Computed values

r2SCAN+U and HSE06 predicts that MnGe(BO3)2 [R-3] has a strongest IR peak position of 1245 cm-1, an integrated intensity of the strongest infrared absorption band of 5250 km/mol, a sum of IR intensities of 8562 km/mol and a maximum polar-mode LO frequency ω$_{LO}$ of 1419 cm-1.

r2SCAN and HSE06 predicts that TcRb$_2$F$_6$ [#164] has a strongest IR peak position of 553 cm-1, an integrated intensity of the strongest infrared absorption band of 1059 km/mol, a sum of IR intensities of 1883 km/mol and a maximum polar-mode LO frequency ω$_{LO}$ of 625 cm-1.

r2SCAN and HSE06 gives Sr$_2$CuAs$_2$O$_8$ [#12] a strongest IR peak position of 747 cm-1, an integrated intensity of the strongest infrared absorption band of 1396 km/mol, a sum of IR intensities of 5733 km/mol and a maximum polar-mode LO frequency ω$_{LO}$ of 924 cm-1.

r2SCAN+U and HSE06 gives FeSr$_2$SbO$_6$ [#12] a strongest IR peak position of 256 cm-1, an integrated intensity of the strongest infrared absorption band of 1374 km/mol, a sum of IR intensities of 9342 km/mol and a maximum polar-mode LO frequency ω$_{LO}$ of 752 cm-1.

r2SCAN predicts that BiCuO2 [Immm] has a strongest IR peak position of 270 cm-1, an integrated intensity of the strongest infrared absorption band of 904 km/mol, a sum of IR intensities of 2465 km/mol and a maximum polar-mode LO frequency ω$_{LO}$ of 692 cm-1.

r2SCAN gives α-Na$_3$PS$_4$ a strongest IR peak position of 527 cm-1, an integrated intensity of the strongest infrared absorption band of 912 km/mol, a sum of IR intensities of 2266 km/mol and a maximum polar-mode LO frequency ω$_{LO}$ of 562 cm-1.

r2SCAN and HSE06 predicts that LiIrF6 [R-3] has a strongest IR peak position of 617 cm-1, an integrated intensity of the strongest infrared absorption band of 773 km/mol, a sum of IR intensities of 2309 km/mol and a maximum polar-mode LO frequency ω$_{LO}$ of 698 cm-1.

r2SCAN+U+rVV10 and HSE06 predicts that MnCsI$_3$ [#194] has a strongest IR peak position of 158 cm-1, an integrated intensity of the strongest infrared absorption band of 187 km/mol, a sum of IR intensities of 440 km/mol and a maximum polar-mode LO frequency ω$_{LO}$ of 179 cm-1.

r2SCAN gives BaB$_4$O$_7$ [#62] a strongest IR peak position of 757 cm-1, an integrated intensity of the strongest infrared absorption band of 1798 km/mol, a sum of IR intensities of 12546 km/mol and a maximum polar-mode LO frequency ω$_{LO}$ of 1348 cm-1.

r2SCAN+rVV10 and HSE06 predicts that Cu$_2$MoO$_7$Se [#14] has a strongest IR peak position of 630 cm-1, an integrated intensity of the strongest infrared absorption band of 1814 km/mol, a sum of IR intensities of 7286 km/mol and a maximum polar-mode LO frequency ω$_{LO}$ of 961 cm-1.

r2SCAN and HSE06 predicts that AgAu2O4 [I41/a] has a strongest IR peak position of 613 cm-1, an integrated intensity of the strongest infrared absorption band of 1070 km/mol, a sum of IR intensities of 2647 km/mol and a maximum polar-mode LO frequency ω$_{LO}$ of 672 cm-1.

r2SCAN+rVV10 and r2SCAN gives BiAuCaSr [#216] a strongest IR peak position of 114 cm-1, an integrated intensity of the strongest infrared absorption band of 948 km/mol, a sum of IR intensities of 1179 km/mol and a maximum polar-mode LO frequency ω$_{LO}$ of 157 cm-1.

r2SCAN predicts that LiNO3 [R-3c, rhombohedral] has a strongest IR peak position of 1374 cm-1, an integrated intensity of the strongest infrared absorption band of 1825 km/mol, a sum of IR intensities of 2691 km/mol and a maximum polar-mode LO frequency ω$_{LO}$ of 1501 cm-1.

r2SCAN gives Sr$_2$NCl [#166] a strongest IR peak position of 255 cm-1, an integrated intensity of the strongest infrared absorption band of 1759 km/mol, a sum of IR intensities of 2461 km/mol and a maximum polar-mode LO frequency ω$_{LO}$ of 452 cm-1.

r2SCAN and HSE06 predicts that IrSnSrO$_6$ [#163] has a strongest IR peak position of 498 cm-1, an integrated intensity of the strongest infrared absorption band of 4530 km/mol, a sum of IR intensities of 7753 km/mol and a maximum polar-mode LO frequency ω$_{LO}$ of 688 cm-1.

r2SCAN predicts that painite (CaAl$_9$ZrO$_{18}$B) has a strongest IR peak position of 502 cm-1, an integrated intensity of the strongest infrared absorption band of 3171 km/mol, a sum of IR intensities of 25660 km/mol and a maximum polar-mode LO frequency ω$_{LO}$ of 1355 cm-1.

r2SCAN+U and HSE06 predicts that Sr2Mn2O5 [Pbam] has a strongest IR peak position of 563 cm-1, an integrated intensity of the strongest infrared absorption band of 2200 km/mol, a sum of IR intensities of 8521 km/mol and a maximum polar-mode LO frequency ω$_{LO}$ of 768 cm-1.

r2SCAN+rVV10 and r2SCAN predicts that HgAl2Te4 [I-4] has a strongest IR peak position of 319 cm-1, an integrated intensity of the strongest infrared absorption band of 552 km/mol, a sum of IR intensities of 1786 km/mol and a maximum polar-mode LO frequency ω$_{LO}$ of 338 cm-1.

r2SCAN+U and HSE06 predicts that FeNiZnF$_6$ [#102] has a strongest IR peak position of 417 cm-1, an integrated intensity of the strongest infrared absorption band of 828 km/mol, a sum of IR intensities of 2029 km/mol and a maximum polar-mode LO frequency ω$_{LO}$ of 535 cm-1.

r2SCAN gives Sc2Se2S [C2/m] a strongest IR peak position of 336 cm-1, an integrated intensity of the strongest infrared absorption band of 1068 km/mol, a sum of IR intensities of 3835 km/mol and a maximum polar-mode LO frequency ω$_{LO}$ of 432 cm-1.

r2SCAN+U and HSE06 predicts that CoTeO$_3$ [#62] has a strongest IR peak position of 599 cm-1, an integrated intensity of the strongest infrared absorption band of 659 km/mol, a sum of IR intensities of 3697 km/mol and a maximum polar-mode LO frequency ω$_{LO}$ of 733 cm-1.

r2SCAN+rVV10 and r2SCAN predicts that tetragonal AgCsCl$_2$ has a strongest IR peak position of 148 cm-1, an integrated intensity of the strongest infrared absorption band of 119 km/mol, a sum of IR intensities of 338 km/mol and a maximum polar-mode LO frequency ω$_{LO}$ of 242 cm-1.

r2SCAN+rVV10 and r2SCAN predicts that Y2Te3 [Fddd] has a strongest IR peak position of 134 cm-1, an integrated intensity of the strongest infrared absorption band of 393 km/mol, a sum of IR intensities of 1561 km/mol and a maximum polar-mode LO frequency ω$_{LO}$ of 202 cm-1.

r2SCAN+rVV10 and r2SCAN gives SnAu$_2$CaSe$_4$ [#23] a strongest IR peak position of 204 cm-1, an integrated intensity of the strongest infrared absorption band of 401 km/mol, a sum of IR intensities of 1071 km/mol and a maximum polar-mode LO frequency ω$_{LO}$ of 245 cm-1.

PBEsol+U gives Sr2Ru7O18 [P-1] a strongest IR peak position of 572 cm-1, an integrated intensity of the strongest infrared absorption band of 3678 km/mol, a sum of IR intensities of 33243 km/mol and a maximum polar-mode LO frequency ω$_{LO}$ of 777 cm-1.

r2SCAN+U and HSE06 predicts that Fe$_3$Ba$_2$O$_8$ [#2] has a strongest IR peak position of 500 cm-1, an integrated intensity of the strongest infrared absorption band of 2854 km/mol, a sum of IR intensities of 12380 km/mol and a maximum polar-mode LO frequency ω$_{LO}$ of 723 cm-1.

r2SCAN+rVV10 and r2SCAN predicts that C$_6$H$_{12}$Cl$_2$GeSe$_2$ [#36] has a strongest IR peak position of 140 cm-1, an integrated intensity of the strongest infrared absorption band of 199 km/mol, a sum of IR intensities of 1473 km/mol and a maximum polar-mode LO frequency ω$_{LO}$ of 3107 cm-1.

r2SCAN+U and HSE06 gives Fe$_3$Ni$_2$P$_6$TeO$_{24}$ [#146] a strongest IR peak position of 782 cm-1, an integrated intensity of the strongest infrared absorption band of 3730 km/mol, a sum of IR intensities of 36528 km/mol and a maximum polar-mode LO frequency ω$_{LO}$ of 1284 cm-1.

r2SCAN+rVV10 and r2SCAN gives β-K2SO4-type ZnCs2Cl4 a strongest IR peak position of 296 cm-1, an integrated intensity of the strongest infrared absorption band of 120 km/mol, a sum of IR intensities of 658 km/mol and a maximum polar-mode LO frequency ω$_{LO}$ of 314 cm-1.

r2SCAN+rVV10 and r2SCAN gives InNaK$_2$As$_2$ [#72] a strongest IR peak position of 162 cm-1, an integrated intensity of the strongest infrared absorption band of 332 km/mol, a sum of IR intensities of 1000 km/mol and a maximum polar-mode LO frequency ω$_{LO}$ of 223 cm-1.

r2SCAN+rVV10 and HSE06 predicts that RbFeS2 [Immm] has a strongest IR peak position of 316 cm-1, an integrated intensity of the strongest infrared absorption band of 340 km/mol, a sum of IR intensities of 657 km/mol and a maximum polar-mode LO frequency ω$_{LO}$ of 406 cm-1.

r2SCAN+rVV10 and r2SCAN predicts that Cs2PtSb2 [Cmcm] has a strongest IR peak position of 115 cm-1, an integrated intensity of the strongest infrared absorption band of 49.1 km/mol, a sum of IR intensities of 222 km/mol and a maximum polar-mode LO frequency ω$_{LO}$ of 216 cm-1.